Calculated properties

hybrid DFT (HSE06) run on bulk 2H-moly disulfide, Fe diffusing interstitially, neutral charge state, unpaired electrons: 2 (remark: By the program's test, r2SCAN's top is a crossing of two electronic states, and not a smooth saddle; In r2SCAN, at the highest saddle, 1.0 electrons are in levels that lie above the host's conduction edge or under 0.15 eV below it, so they may be the host's, and the defect may not hold this charge there; In earlier runs, with structures that HSE06 relaxed itself, its barrier was 0.41 eV, so r2SCAN's may not suit this or the later methods; this method missed its lab check) finished: diffusion barrier in the (0 0 1) plane = 0.28 eV
DFT (r2SCAN) run on ordered MgSe0.2S0.8 in I4/mmm, self-trapped electron polaron (remark: no self-trapped carrier was found) finished: energy gain upon self-trapping = 0.00 eV
r2SCAN with HSE06 band edges run on rutile SnO2 in P42/mnm, Pt on Sn's site finished: number of unpaired electrons (q = +2) = 0.00, number of unpaired electrons (q = +1) = 1, number of unpaired electrons (q = 0) = 0.00
DD-RSH-CAM run on SrYF5 in C2/c, Mn-for-Y substitution finished: E(0/-) - E_VBM = 5.57 eV, E_CBM - E(0/-) = 7.61 eV, E(-/2-) - E_VBM = 12.87 eV, E_CBM - E(-/2-) = 0.31 eV